## KYO2 in R-3m
DFT (LDA) results
average volume per atom: 15.1 A^3/atom

## In$_2$Bi in Fm$\bar{3}$m
DFT-PBEsol results
average volume per atom: 33.3 A^3/atom